{"formula": "Y2Au3InAl4", "sg": "P-4m2", "xc": "r2SCAN meta-GGA", "principal component of the electric field gradient at the yttrium site [×10²¹ V/m²]": 5.17, "Y quadrupolar asymmetry parameter ηQ": 0.09, "principal component of the electric field gradient at the indium site [×10²¹ V/m²]": -10.3, "In quadrupolar asymmetry parameter ηQ": 0.00, "magnitude of the In quadrupole coupling constant [MHz]": 193, "maximum indium nuclear quadrupole resonance (NQR) frequency [MHz]": 32.2}
{"formula": "Th₂S₃", "sg": "#62", "xc": "r2SCAN meta-GGA", "second-order elastic constant C11 [GPa]": 189, "second-order elastic constant C12 [GPa]": 67.4, "second-order elastic constant C13 [GPa]": 72.8, "second-order elastic constant C22 [GPa]": 167, "second-order elastic constant C23 [GPa]": 79.2, "second-order elastic constant C33 [GPa]": 113}
{"formula": "Heusler ScAu₂In", "xc": "r2SCAN meta-GGA", "Drude plasma frequency [eV]": 6.22, "rms electron group velocity at EF [×10⁵ m/s]": 8.06, "ρλ [×10⁻¹⁶ Ω m²]": 11.1}
{"formula": "YCuAs2", "sg": "P4/nmm", "xc": "r2SCAN meta-GGA", "principal component of the electric field gradient at the yttrium site [×10²¹ V/m²]": 1.29, "Y quadrupolar asymmetry parameter ηQ": 0.00, "principal component of the electric field gradient at the copper site [×10²¹ V/m²]": 0.95, "Cu quadrupolar asymmetry parameter ηQ": 0.00, "magnitude of the Cu quadrupole coupling constant [MHz]": 5.04, "maximum copper nuclear quadrupole resonance (NQR) frequency [MHz]": 2.52}
{"formula": "K6Na3GaP4", "sg": "P63/mmc", "xc": "r2SCAN+rVV10", "average Bader volume per K atom [Å3]": 22.2, "average Bader volume per Na atom [Å3]": 10.9, "average Bader volume per Ga atom [Å3]": 18.9, "average Bader volume per P atom [Å3]": 45.6}
{"formula": "TaN", "sg": "I41md", "experiment": "TaN (ε, hexagonal B35): band gap 0 eV (a metal, no gap)", "xc": "HSE06 hybrid DFT", "calculated E_gap [eV]": 1.01}
{"formula": "Tl₂EuCl₈", "sg": "#13", "xc": "r2SCAN+rVV10", "Cl 3p PDOS per atom integrated over occupied states": 5.3, "Cl 3p-band center vs. EF (occupied states) [eV]": -3.55}
{"formula": "Na₃(CO₃)Cl", "sg": "#167", "xc": "r2SCAN meta-GGA", "n-type DOS effective mass [m₀]": 0.53, "effective conduction band density of states (300 K) [cm^-3]": 9.7e+18, "energy distance from the lowest conduction band to the next [eV]": 1.43, "hole mass [m₀]": 8.9, "density-of-states mass md* for holes [m₀]": 7.1, "valence band effective density of states Nv at 300 K [cm^-3]": 4.7e+20}